DFT results

compound	space group	functional	remark	result
Si in Ge(001) under −1% strain exposed to Te at Δμ_Te = −0.2 eV	-	VASP (PBE)	-	γ 0.499 J/m²; distance in Δμ to the closest phase boundary 0.33 eV; energy of segregation -0.0838 eV
Sb in Si(001) under −4% strain exposed to H at Δμ_H = −0.28 eV	-	our DFT code (LDA)	-	γ 0.555 J/m²; threshold chemical potential for clearing -1.00 eV; distance in Δμ to the closest phase boundary 0.11 eV
P in Ge(001) under −1.5% strain exposed to Br at Δμ_Br = −0.05 eV	-	VASP (PBE)	-	γ 0.289 J/m²; threshold chemical potential for clearing -0.632 eV; mean value of the surface stress -0.282 N/m; distance in Δμ to the closest phase boundary 0.49 eV; energy of segregation -0.539 eV
tetragonal CsNdTi2O6	P4/mmm	r2SCAN, for its lowest face	4f levels left out	surface energy γ 0.30 J/m²; ionization potential of the surface 4.13 eV